Computed values

Within r2SCAN+rVV10, ZnGeTe5 (I-4, #82) is found to have a theoretical band gap of 0.8 eV.
Within r2SCAN+rVV10, defect chalcopyrite MgGa2Se4 is found to have an energy of formation of -0.9 eV/atom.
Sn3Sb2Te3 (Pm-3m) was studied in DFT (r2SCAN), where its width of the hyperbolic range of photon energy equals 0.00 eV, its chroma C* equals 2, its lightness L* equals 90, its redness a* equals -2, its yellowness b* equals -1 and its least plasma energy over polarisations equals 4.22 eV.
CaY2Te2Br4 (C2/m, #12) was studied in r2SCAN+rVV10, averaged at 300 K, where its mean hole mass equals 0.75 mₑ.
Na2InAlTe4 (I-4) was studied in at 0 K, r2SCAN+rVV10, where its largest clamped Pockels coefficient r equals 5.01 pm/V, its largest clamped n³r equals 65.7 pm/V and its clamped n³r over the permittivity along the field in the best direction equals 7.84 pm/V.
Within DD-r2SCANH with spin-orbit coupling, Na2ZnGeO4 (Pc, #7) is found to have an excess of the least direct gap over the band gap by DD-r2SCANH of 0.03 eV.
NaCuHfSe3 (Cmcm) was studied in r2SCAN+rVV10 with independent particles and HSE06's gap, where absorption reaches 1 per μm (remark: by direct transitions alone, 0.07 eV above the indirect gap), where its photon energy at which absorption reaches 1 per μm equals 1.11 eV.
NaSnN (P63mc, #186) was studied in r2SCAN, averaged at 300 K, where its mean hole mass equals 1.14 mₑ.
Within DFT (r2SCAN), Rb3PdH5 (P4/mbm, #127) is found to have a density of 3.40 g/cm³, an energy above competing phases of -1 meV/atom and a cohesive energy of 2.33 eV/atom.
Within r2SCAN+rVV10, ordered LiBr1.5Cl0.5O2 (P1, #1) is found to have an energy of formation of -0.6 eV/atom.
Within PBEsol, harmonic, KAuF6 (R-3, #148) (element: K) is found to have a lowest optical phonon at Γ (negative if imaginary) by PBEsol of 62 cm⁻¹, a highest phonon at Γ without the LO shift by PBEsol of 614 cm⁻¹, a lowest phonon among the waves that double the cell (negative if imaginary) by PBEsol of 25 cm⁻¹, a most imaginary phonon (negative, or 0 if there is none) by PBEsol of 0 cm⁻¹, a top of the phonon spectrum by PBEsol of 647 cm⁻¹ and a mean phonon frequency by PBEsol of 263 cm⁻¹.
LiIn2 (P-3m1, #164) was studied in DFT (r2SCAN), where its theoretical band gap equals 0.0 eV.
Within vdW-DF-cx, LiNbTeO6 (P3) is found to have a volume of 12 Å³/atom.
RbOH·H2O (Cm, #8) was studied in DFT (r2SCAN), where its theoretical least direct gap equals 5.15 eV.
CuSn2 (Pa-3) was studied in DFT (r2SCAN), where its density equals 7.46 g/cm³, its cohesive energy equals 3.28 eV/atom and its states at Fermi level equals 0.519 per eV per atom.
ThO(CO3) (P-6m2) was studied in r2SCAN+rVV10, where its volume equals 16 Å³/atom.